Calculated properties

Crystal; Symmetry; Case; Theory; Remark; Result
LiCu5Pt6O12; P2/m; (013) surface; r²SCAN; on (013), O next to Pt, H to O; r2SCAN final-state (FS) energy of H2O split into neighbouring adsorbates -1.36 eV
CuAlSiTe4; I-4; carriers: holes; HSE06 with spin-orbit coupling where it matters, averaged at 300 K, over all directions; -; average effective mass of holes with the HSE06 hybrid functional 0.51 m0
B8CrMn; #18; -; r²SCAN; -; "maximum on-site magnetic moment 0.46 μB; Js 0.00 T; absolute value of the spin polarization at EF 0.00 %; energy change from FM to the most stable non-FM ordering -5 meV per magnetic atom"
BaCa2FH5; #129; -; r²SCAN; -; magnetic moment per atom 0.0 μ_B/atom